DFT results

Ti₄Be₃Si₃ [Amm2, orthorhombic] was studied in r²SCAN, where its cell volume per atom equals 13.0 Å^3/atom. Within r²SCAN, Zr₄MnN₂ [I4/mmm, tetragonal] is found to have a cell volume per atom of 15.8 Å^3/atom. Within GGA-PBE, MoH [P6₃/mmc, hexagonal] is found to have a ρ of 9.13 g/cm³, an energy above the convex hull of competing phases of -10 meV per atom, a crystal binding energy relative to isolated atoms of 4.30 eV per atom and a D(E_F) of 0.41 per eV per atom. Li₃CuO₂ [P4₂/mnm, tetragonal] was studied in r²SCAN, where its net magnetic moment μ equals 0.00 μB/atom. Within HSEsol, Rb₂Hg₂PdCl₈ [C2/m, monoclinic] is found to have a net magnetic moment μ of 0.00 μB/atom. Within r²SCAN, KS [P-62m] is found to have a cell volume per atom of 30.5 Å^3/atom. Li₁₀Fe₉O₁₉ [P1̄, triclinic] was studied in r²SCAN+U, where its ΔE_f equals -1.89 eV per atom. MnSbS [P2₁/c, monoclinic] was studied in GGA-PBE, where its largest site-resolved magnetic moment equals 1.13 Bohr magnetons, its magnetisation μ_0M equals 0.00 T, its absolute value of the spin polarization at E_F equals 0.0 % and its E(lowest non-FM order) − E(FM) equals -3 meV per magnetic atom. stannite Cu₂CdSiTe₄ was studied in HSEsol, where its calculated band-gap energy equals 1.33 eV. Within r²SCAN+rVV10, KMnS2 [C2/c] is found to have a net magnetic moment μ of 0.00 μB/atom. Within r²SCAN, Li₄Ca₃Si₂N₆ [C2/m, monoclinic] is found to have a net magnetic moment μ of 0.00 μB/atom. BeB2O4 [Pc] was studied in r²SCAN, where its compression modulus equals 210 GPa.